According to HSE, an InGaSb2(001) [zincblende (100)]/ZnTe(100) stack, coincidence cell 2 (remark: not checked against measurements) has a band offset VBM(film) − VBM(substrate) of 0.59 eV and a band offset CBM(film) − CBM(substrate) of -1.34 eV.
According to r²SCAN+rVV10, Mo3B2(110) on top of RbTbSe2(10-14) (remark: this method failed a lab check: work of separation) has an interface separation energy of 1.44 J m⁻².
At the r²SCAN+rVV10 level, Cd(0001) deposited on SrO-terminated SrTiO3(001) (remark: this method failed a lab check: a work of adhesion's change between two substrates) shows a work of interfacial separation per unit area of 0.63 J m⁻², a work of adhesion Wad (at most 2γ_metal) of 0.63 J m⁻² and a wetting angle of 68 deg.
According to r²SCAN+rVV10 with HSE06 band edges, YGe(001) on top of hexagonal GaN(10-10) (remark: this method failed a lab check: a barrier's change between two metals on one substrate) has a Schottky barrier to the conduction band of 0.93 eV and a Schottky barrier to the valence band of 2.27 eV.